formula & space group & system & method & workfunction [eV] \\
\hline
Ta2Nb3B6 & Cmmm & (081) surface & r2SCAN & 4.53 \\
Tc2 Tl1 Zr3(0001) surface & P-3m1 & - & r2SCAN & 4.02 \\
Al3 Au1 Ta2(21-30) surface & P6$_3$/mmc & - & r2SCAN & 4.36 \\
Ni1 Ti3 Zn2(21-32) surface & P-3m1 & - & r²SCAN+rVV10 & 3.84 \\
Ag2 Ba1 Pd3(30-31) surface & P6/mmm & - & r2SCAN & 3.66 \\
Hf1 Lu4 N5(1 1 0) surface & I4/mmm & - & r2SCAN & 1.98 \\
Sb3 Si1 Zr5(21-30) surface & P6$_3$/mcm & - & r2SCAN & 3.94 \\
Ge2 Rh2 Y1(1 0 5) surface & I4/mmm & - & r2SCAN & 4.00 \\